Calculated properties

compound	space group	system	method	remark	result
CoNi3Cu2	P4mm	(110) surface, 5.2 Å film	GAM	-	highest spin moment of any atom 2.019 μ_B
Ta3VN4 (tantalum vanadium nitride)	P-6m2, #187	(11-20) facet, film thickness 5.8 Å	r2SCAN+D3(BJ)	-	highest spin moment of any atom 1.113 μ_B
Mg3MnO4 (magnesium manganese oxide)	I4/mmm, #139	(100) facet, film thickness 10.6 Å	HSE12	not the ground state	highest spin moment of any atom 4.405 μ_B
scheelite-type AsNdO4	-	-	r2SCAN+SOC	-	highest spin moment of any atom 2.663 μ_B; largest magnitude of the atomic orbital moment μ_L 0.565 μ_B
LiFePb2O6	-	(010) film, about 8 Å thick (on the ordered crystal's own axes), with Hf for the outermost Pb	BEEF-vdW	-	highest spin moment of any atom 2.931 μ_B
NiO10Se2V2	P-1, #2	-	LDA	-	highest spin moment of any atom 1.483 μ_B
CaMn2I6 (calcium manganese iodide)	P-31m, #162	-	r²SCAN	-	highest spin moment of any atom 4.647 μ_B
F5O3V4	Imm2, #44	-	LDA	-	highest spin moment of any atom 2.537 μ_B
Fe3Pt4Ni2	C2/m	(100) surface, 7.8 Å film	HSE	doubtful: the result may have an error that comes from the set-up or the analysis	highest spin moment of any atom 3.540 μ_B
LaCu2F6 (lanthanum copper fluoride)	C2/m, #12	(010) facet, film thickness 4.1 Å	HISS	doubtful: the cells may be in different spin or electronic states, so their differences needn't come from the stated change	highest spin moment of any atom 0.847 μ_B
LaO6RuSb	P312, #149	(11-20) facet, film thickness 5.3 Å	GGA-PBEsol	-	highest spin moment of any atom 0.240 μ_B
SrMnZrN3 (strontium manganese zirconium nitride)	P21/m, #11	(110) facet, film thickness 9.0 Å	r²SCAN	-	highest spin moment of any atom 2.322 μ_B
V2WMoTe8	P3m1	neutral Mo vacancy, 48-atom cell	SCAN+rVV10	-	highest spin moment of any atom 1.294 μ_B
Ag2CrGaO4 (silver chromium gallium oxide)	C2/m, #12	-	GAM	-	highest spin moment of any atom 2.932 μ_B
O5S2Sm2Ti2	I4/mmm, #139	-	HSE	-	highest spin moment of any atom 4.936 μ_B
Li2ReBr6	P-31m	sheet, 1 layer	HISS	not the ground state	highest spin moment of any atom 2.371 μ_B
TiV3O8	Pm	-	LDA	-	highest spin moment of any atom 1.159 μ_B
Br2Cl4K2Mn	I4/mmm, #139	(101) facet, film thickness 11.3 Å	r2SCAN+rVV10	-	highest spin moment of any atom 3.066 μ_B
CuPbF6 (copper lead fluoride)	P-1, #2	-	LDA+U	-	highest spin moment of any atom 0.781 μ_B
CrPS4	C2/m, #12	nanosheet, 1L	r2SCAN+rVV10	-	highest spin moment of any atom 2.994 μ_B
CoO5SrTe	C2/c, #15	(110) facet, film thickness 10.4 Å	r²SCAN	-	highest spin moment of any atom 2.507 μ_B
COTi2	-	(110) thin film, approximately 8 Å thick, with V on the outermost Ti sites	HISS	-	highest spin moment of any atom 1.740 μ_B
Ti4MnSe8 (titanium manganese selenide)	R-3m, #166	-	r²SCAN	-	highest spin moment of any atom 4.428 μ_B
Ruddlesden-Popper Mn2O7Sr3	-	-	r2SCAN+rVV10	not the ground state	highest spin moment of any atom 2.557 μ_B